O vacancy in a-InGaZnO₄ (mean over sites) was studied in DD-PBE0 (remark: a learned potential made the glass; not checked against measurements; in r2SCAN it would probably ionise first at most sites; a larger cell would probably lower r2SCAN's barrier at most sites), where its lowest single-hop vacancy migration barrier, charge 0 equals 1.73 eV.